Calculated properties

The (0001) facet of Ti13Se10S16 (#164) was studied in r2SCAN+rVV10, where its surface energy equals 0.18 J/m².

Within r2SCAN, the (01-14) facet of ZnCo2N2 (#164) (treated as non-magnetic) (remark: perhaps lowered by a distortion) is found to have a surface energy of 0.90 J/m².

The (102) facet of Bi2CuO4 (#130) was studied in r2SCAN+U+rVV10, where its surface energy equals 0.82 J/m².

The (100) surface of ZnGa2GeAs4 (I-4) was studied in r2SCAN, where its surface energy equals 0.84 J/m².

The (310) facet of Ra7Ba25O32 (#221) was studied in LDA, where its surface energy equals 0.55 J/m².

The (101) facet of VO2F·H2O (#4) was studied in r2SCAN+rVV10, where its surface energy equals 0.35 J/m².

The (010) facet of Cs2CrO4 (#62) (treated as non-magnetic) was studied in r2SCAN+U, where its surface energy equals 0.25 J/m².

Within r2SCAN, the (121) surface of LiAlHf2N4 (Pc) is found to have a surface energy of 1.57 J/m².

Within r2SCAN, the (131) facet of MnNi2Pt3 (#65) is found to have a surface energy of 1.81 J/m².

Within r2SCAN, the (001) facet of La6NiCu2Ge3 (#11) is found to have a surface energy of 0.59 J/m².

The (10-12) surface of CuIrO2 (P63/mmc) was studied in r2SCAN+U, where its surface energy equals 1.20 J/m².

The (10-10) facet of BiScO3 (#161) was studied in r2SCAN, where its surface energy equals 1.02 J/m².

Within r2SCAN+rVV10, the (122) surface of GaAlSb2 (Pmn21) is found to have a surface energy of 0.73 J/m².

The (101) facet of Ca2Hf9P12 (#12) was studied in r2SCAN, where its surface energy equals 0.81 J/m².

The (01-12) surface of LuAg4Sc3S8 (R3m) was studied in r2SCAN (remark: may be polar), where its surface energy equals 0.53 J/m².

The (010) facet of Ba3Sn(PF6)8 (#38) was studied in r2SCAN+rVV10, where its surface energy equals 0.32 J/m².

Within r2SCAN, the (211) surface of KTlTa2Te2O12 (Imm2) (remark: may be polar) is found to have a surface energy of 1.19 J/m².

The (40-41) surface of Dy15AsO24 (R3) was studied in r2SCAN, where its surface energy equals 1.01 J/m².

The (110) surface of ScAl31N32 (P-43m) was studied in r2SCAN, where its surface energy equals 2.41 J/m².

Within r2SCAN+rVV10, the (110) facet of Li5RhPd4In6 (#216) is found to have a surface energy of 1.05 J/m².

The (-111) facet of Ba7Bi2Te4 (#1) was studied in r2SCAN+rVV10, where its surface energy equals 0.53 J/m².

The (10-10) surface of Hf3CuBe5 (P-62m) was studied in r2SCAN, where its surface energy equals 2.50 J/m².

The (10-11) surface of NaAgCl2 (R-3m) was studied in r2SCAN, where its surface energy equals 0.31 J/m².

Within r2SCAN+rVV10, the (10-11) facet of BaSn2Bi (#166) is found to have a surface energy of 0.57 J/m².